GaPtV (space group P6_3/mmc) by PBEsol (remark: not the ground state; doubtful) -> compression modulus 207 GPa
Al3Rh2Ti (space group P4/mmm), +1.5% biaxial (001) strain at constant perpendicular cell length by r²SCAN -> mean NN distance 2.633 angstrom, min. Ti–1NN distance 2.847 angstrom, largest Ti–ligand distance in the first coordination shell 2.990 angstrom
KYIn2Br6 (space group R3) by HSE06 -> mean atomic volume 39.4 Å3/atom
HgTe (space group F-43m), +0.5% (110) biaxial strain by r²SCAN+D3(BJ)+SOC -> strain energy per atom 0.352 meV/atom, mean in-plane stress σ∥ (positive = tensile) 0.332 GPa
InCuZr (space group P6_3/mmc), lattice fixed to that of ZrAuIn by HSE06 -> electronic DOS in a window of about ±0.2 eV centered on the Fermi energy 0.282 states/eV per atom
AlRbPH (space group P6_3mc), +3% (0001) biaxial strain by HSE06 (remark: without LO-TO splitting) -> ω_max(Γ) 1699 cm⁻¹
NiMg2N2 (space group C2/m), +3% biaxial (001) strain at constant perpendicular cell length by PBEsol -> min. optical phonon freq. at Γ (imag. as negative) 134.7 cm⁻¹
Al2AuTi (space group P4/mmm) by vdW-DF-cx -> electronic DOS in a window of about ±0.2 eV centered on the Fermi energy 0.476 states/eV per atom, average vF 4.870 10⁵ m/s
AgAuCd2Ga2Te6 (space group P1) by MACE-MPA-0 (machine-learned potential) -> vt (polycrystal) 1.450 km s⁻¹, θD from elastic constants 150.8 K
Co2Mo (space group Cmcm) by MACE-MPA-0 (machine-learned potential) -> mean atomic volume 12.1 Å3/atom
V5Mo3 (space group Cmmm) by HSE06 -> calculated bandgap energy 0.00 eV
GaInSbAs (space group Pmc2_1) by vdW-DF3-opt1 -> mean atomic volume 28.6 Å3/atom